DFT results

Ti2SSe3, atomically thin sheet, +1.5% uniaxial strain in its plane, at right angles to a shortest lattice vector / LDA / transverse strain in the plane -0.264 %
Cu / GGA-PBEsol / density 9.300 g/cm³ / mean distance to the nearest neighbour 2.522 Å / lattice constant a 3.567 Å / mean distance from the Cu site to its 12 nearest neighbours 2.522 Å; vs expt.: density = 8.96 g/cm³ (cubic, 298 K), a = 3.615 Å (fcc)
trigonal TiSi3C4 in P3m1, no. 156, -4.5% uniaxial strain along [11-20] / PET-OMAD-S (machine-learned potential) / energy relative to the unstrained cell 26.31 meV/atom / uniaxial stress, positive in tension -17.54 GPa
YbZnS2 in R-3m / GGA-PBE / lattice constant a 3.831 Å / lattice constant c 18.34 Å / density 6.468 g/cm³ / mean distance to the nearest neighbour 2.648 Å / shortest distance from Zn to its first shell of neighbours 2.604 Å / longest distance from Zn to its first shell of neighbours 2.604 Å